Computed values

We ran r²SCAN on substitutional Mn on the Co site (Mn_Co) (site 1 of 3) in triclinic Ru2RhCo3Al6 (space group P1) (1 in 9) (remark: doubtful) and found that its spin polarization near the Fermi level is -10.36 %, its total spin magnetic moment of the cell is 3.733 Bohr magnetons and its largest local spin magnetic moment μ_spin is 3.410 Bohr magnetons.